Computed values

Q: What does MACE-MPA-0 (machine-learned potential) give for Y₃CuGa₂Al₃ (P6̄2m, No. 189)?
A: The lowest optical phonon at the zone centre (negative if imaginary) is 95.73 cm⁻¹.

Task: estimate the HSE result for a neutral Nb-on-Ge antisite defect (NbGe) in NbGeAs (P4/nmm, No. 129) (supercell of 24 atoms).
Answer: density of states within about 0.4 eV of the Fermi level 0.253 states/eV per atom

Q: What does r²SCAN give for the (010) surface of Nb3AsP2 (Fdd2) (14.3 Å film)?
A: The surface energy is 2.03 J/m2.

Q: What does MACE-MPA-0 (machine-learned potential) give for the (110) face of Ir₂ZnGa (P4/mmm, No. 123) (thickness t = 12.7 Å)?
A: The surface energy is 1.75 J/m2.